Calculated properties

- AlB2-type holmium diboride: optB88-vdW E_form -0.65 eV per atom
- spinel CdIn2O4 (space group Fd-3m): r2SCAN+D4 E_form -1.74 eV per atom
- Sr2CdGe2OS6 (space group P-421m): optB86b-vdW E_form -1.30 eV per atom
- CaB₃O₃(OH)₅·4H₂O (space group P2₁/c): rev-vdW-DF2 (remark: it relaxed far from the starting structure) E_form -1.60 eV per atom